## aqueous species MoO(OH)2(H2O)3⁺, distorted octahedral geometry, doublet spin state
B3LYP-D4/C-PCM with no outer waters results
length of the O–H bond to the most positive H atom: 0.974 angstrom
zero-point energy correction: 273.8 kJ/mol
coordination number of molybdenum: 6

## [WO2(C2H3O2)(OH)3]²⁻ anion in water, distorted octahedral, singlet, ligand bound by 1 carboxyl O; ligand, in any protonation state: acetate
B3LYP-D4/C-PCM with no outer waters results
length of the O–H bond to the most positive H atom: 0.968 angstrom
zero-point energy correction: 251.1 kJ/mol
coordination number of tungsten: 6

## aqueous species HfF2(H2O)6²⁺, eight-coordinate dodecahedral, singlet spin state
B3LYP-D4/C-PCM with no outer waters results
length of the O–H bond to the most positive H atom: 0.972 angstrom
zero-point energy correction: 403.3 kJ/mol
coordination number of hafnium: 8

## aqueous [Fe(H2PO2)(H2O)5]²⁺, octahedral, sextet, ligand bound by 1 O; ligand, in any protonation state: hypophosphite
B3LYP-D4/C-PCM with no outer waters results
length of the O–H bond to the most positive H atom: 0.973 angstrom
zero-point energy correction: 401.5 kJ/mol
coordination number of iron: 6

## aqueous species In(C2HO4)(H2O)6²⁺, pentagonal bipyramidal, singlet, ligand bound by 1 carboxyl O, protonated at carboxyl O; ligand, in any protonation state: oxalate
B3LYP-D4/C-PCM with no outer waters results
length of the O–H bond to the most positive H atom: 0.974 angstrom
zero-point energy correction: 492.5 kJ/mol
coordination number of indium: 7

## aqueous-phase [Sn(C2H3O2)(OH)3(H2O)2], distorted octahedral, singlet, ligand bound by 1 carboxyl O; ligand, in any protonation state: acetate
B3LYP-D4/C-PCM with no outer waters results
length of the O–H bond to the most positive H atom: 0.974 angstrom
zero-point energy correction: 365.3 kJ/mol
coordination number of tin: 6

## [Zn(C6H5O7)(OH)(H2O)]²⁻ anion in water, distorted trigonal bipyramidal, singlet, ligand bound by 1 alcohol OH and 2 carboxyl O, protonated at coordinated alcohol O; ligand, in any protonation state: citrate
B3LYP-D4/C-PCM with no outer waters results
length of the O–H bond to the most positive H atom: 0.971 angstrom
zero-point energy correction: 403.2 kJ/mol
coordination number of zinc: 5

## [Sb(HO2)(OH)5]− in water, octahedral, singlet, ligand bound by 1 O, protonated at O; ligand, in any protonation state: peroxide
B3LYP-D4/C-PCM with no outer waters results
length of the O–H bond to the most positive H atom: 0.979 angstrom
zero-point energy correction: 216.9 kJ/mol
coordination number of antimony: 6

## aqueous-phase [Mg(C4H4O6)(H2O)5], octahedral, singlet, ligand bound by 1 carboxyl O, protonated at alcohol O ×2; ligand, in any protonation state: L-tartrate
B3LYP-D4/C-PCM with no outer waters results
length of the O–H bond to the most positive H atom: 0.970 angstrom
zero-point energy correction: 564.2 kJ/mol
coordination number of magnesium: 6

## aqueous species Ce(C3H3O4)(OH)(H2O)6²⁺, square antiprismatic, singlet, ligand bound by 1 carboxyl O, protonated at carboxyl O; ligand, in any protonation state: malonate
B3LYP-D4/C-PCM with no outer waters results
length of the O–H bond to the most positive H atom: 0.971 angstrom
zero-point energy correction: 584.8 kJ/mol
coordination number of cerium: 8

## [Ce(HO2)(H2O)7]3+ in water, distorted capped square antiprismatic, singlet, ligand bound by 1 O and 1 OH, protonated at coordinated O; ligand, in any protonation state: peroxide
B3LYP-D4/C-PCM with no outer waters results
length of the O–H bond to the most positive H atom: 0.972 angstrom
zero-point energy correction: 484.7 kJ/mol
coordination number of cerium: 9

## aqueous species Co(C6H5O3)(H2O)4⁺, octahedral, quartet, ligand bound by 1 carbonyl O and 1 phenolic O; ligand, in any protonation state: maltolate
B3LYP-D4/C-PCM with no outer waters results
length of the O–H bond to the most positive H atom: 0.971 angstrom
zero-point energy correction: 522.5 kJ/mol
coordination number of cobalt: 6

## aqueous C3H4O4, singlet, protonated at carboxyl O ×2; ligand, in any protonation state: malonate
B3LYP-D4/C-PCM with no outer waters results
length of the O–H bond to the most positive H atom: 0.977 angstrom
zero-point energy correction: 200.4 kJ/mol

## aqueous [Ce(OH)4(H2O)2], distorted octahedral, singlet
B3LYP-D4/C-PCM with no outer waters results
length of the O–H bond to the most positive H atom: 0.971 angstrom
zero-point energy correction: 238.8 kJ/mol
coordination number of cerium: 6

## C3H6NO3⁻ in aqueous solution, singlet, protonated at alcohol O; ligand, in any protonation state: L-serinate
B3LYP-D4/C-PCM with no outer waters results
length of the O–H bond to the most positive H atom: 0.977 angstrom
zero-point energy correction: 261.7 kJ/mol

## [MoO2(PO4)(OH)(H2O)]²⁻ anion in water, distorted octahedral, singlet, ligand bound by 2 phosphoryl O; ligand, in any protonation state: phosphate
B3LYP-D4/C-PCM with no outer waters results
length of the O–H bond to the most positive H atom: 0.969 angstrom
zero-point energy correction: 159.3 kJ/mol
coordination number of molybdenum: 6

## aqueous [Sc(OH)3(H2O)3], distorted octahedral, singlet
B3LYP-D4/C-PCM with no outer waters results
length of the O–H bond to the most positive H atom: 0.970 angstrom
zero-point energy correction: 279.8 kJ/mol
coordination number of scandium: 6

## aqueous species Mn(H2PO4)(H2O)5⁺, octahedral, sextet, ligand bound by 1 phosphoryl O, protonated at phosphoryl O ×2; ligand, in any protonation state: phosphate
B3LYP-D4/C-PCM with no outer waters results
length of the O–H bond to the most positive H atom: 0.973 angstrom
zero-point energy correction: 417.9 kJ/mol
coordination number of manganese: 6

## [Si(C6H4O2)(OH)3]− in water, trigonal bipyramidal, singlet, ligand bound by 2 phenolic O; ligand, in any protonation state: catecholate
B3LYP-D4/C-PCM with no outer waters results
length of the O–H bond to the most positive H atom: 0.968 angstrom
zero-point energy correction: 346.0 kJ/mol
coordination number of silicon: 5

## [MnF4(H2O)2]− in water, octahedral environment, total spin 2
B3LYP-D4/C-PCM with no outer waters results
length of the O–H bond to the most positive H atom: 0.971 angstrom
zero-point energy correction: 144.2 kJ/mol
coordination number of manganese: 6

## aqueous-phase [NbO(H2PO4)(OH)2(H2O)2], distorted octahedral, singlet, ligand bound by 1 phosphoryl O, protonated at phosphoryl O ×2; ligand, in any protonation state: phosphate
B3LYP-D4/C-PCM with no outer waters results
length of the O–H bond to the most positive H atom: 0.972 angstrom
zero-point energy correction: 308.4 kJ/mol
coordination number of niobium: 6

## aqueous [MoF(OH)3(H2O)2], distorted octahedral, triplet
B3LYP-D4/C-PCM with no outer waters results
length of the O–H bond to the most positive H atom: 0.973 angstrom
zero-point energy correction: 239.3 kJ/mol
coordination number of molybdenum: 6

## aqueous [Ni(NH3)3(OH)(H2O)2]⁺, octahedral, triplet
B3LYP-D4/C-PCM with no outer waters results
length of the O–H bond to the most positive H atom: 0.970 angstrom
zero-point energy correction: 460.1 kJ/mol
coordination number of nickel: 6

## [CoCl5(OH)]³⁻ in aqueous solution, singlet state, octahedral geometry
B3LYP-D4/C-PCM with no outer waters results
remark: a closed shell was kept, though an open one is lower
length of the O–H bond to the most positive H atom: 0.969 angstrom
zero-point energy correction: 48.2 kJ/mol
coordination number of cobalt: 6

## aqueous [Fe(C2HO4)(H2O)5]²⁺, octahedral, sextet, ligand bound by 1 carboxyl O, protonated at carboxyl O; ligand, in any protonation state: oxalate
B3LYP-D4/C-PCM with no outer waters results
length of the O–H bond to the most positive H atom: 0.973 angstrom
zero-point energy correction: 426.1 kJ/mol
coordination number of iron: 6

## [Fe(C2H9N2)(OH)(H2O)4]3+ in water, octahedral, sextet, ligand bound by 1 amine N, protonated at amine N; ligand, in any protonation state: ethylenediamine
B3LYP-D4/C-PCM with no outer waters results
length of the O–H bond to the most positive H atom: 0.972 angstrom
zero-point energy correction: 629.0 kJ/mol
coordination number of iron: 6

## aqueous [Si(C2H3O2)2(OH)4]²⁻, octahedral, singlet, ligand bound by 2 carboxyl O; ligand, in any protonation state: acetate
B3LYP-D4/C-PCM with no outer waters results
length of the O–H bond to the most positive H atom: 0.966 angstrom
zero-point energy correction: 417.5 kJ/mol
coordination number of silicon: 6

## [Co(C3H2O4)(OH)(H2O)3]− in water, octahedral, quartet, ligand bound by 2 carboxyl O; ligand, in any protonation state: malonate
B3LYP-D4/C-PCM with no outer waters results
length of the O–H bond to the most positive H atom: 0.971 angstrom
zero-point energy correction: 364.6 kJ/mol
coordination number of cobalt: 6

## [Hf(OH)5(H2O)]− in water, singlet state, octahedral geometry
B3LYP-D4/C-PCM with no outer waters results
length of the O–H bond to the most positive H atom: 0.971 angstrom
zero-point energy correction: 217.6 kJ/mol
coordination number of hafnium: 6

## aqueous species YCl(H2O)7²⁺, eight-coordinate dodecahedral, singlet spin state
B3LYP-D4/C-PCM with no outer waters results
length of the O–H bond to the most positive H atom: 0.970 angstrom
zero-point energy correction: 444.8 kJ/mol
coordination number of yttrium: 8

## aqueous-phase [Hf(C2H5O2)(OH)3(H2O)], distorted octahedral, singlet, ligand bound by 1 alcohol O and 1 alcohol OH, protonated at coordinated alcohol O; ligand, in any protonation state: ethylene glycol
B3LYP-D4/C-PCM with no outer waters results
length of the O–H bond to the most positive H atom: 0.971 angstrom
zero-point energy correction: 356.8 kJ/mol
coordination number of hafnium: 6

## aqueous [VOCl2(H2O)3], distorted octahedral, doublet
B3LYP-D4/C-PCM with no outer waters results
length of the O–H bond to the most positive H atom: 0.973 angstrom
zero-point energy correction: 208.3 kJ/mol
coordination number of vanadium: 6